Calculated properties

Fe3Ga2InNb3Ni3 [Imm2, No. 44]
functional: GGA-PBEsol
mixing energy relative to NbFeNiGa and NbFeNiIn in the F-43m structure: 6.339 meV atom⁻¹
Poisson's ratio (Voigt–Reuss–Hill average): 0.357
longitudinal sound speed in the polycrystalline material: 5.516 km s⁻¹
transverse elastic wave velocity in the polycrystal: 2.597 km s⁻¹
elastic Debye temperature θD: 366.7 K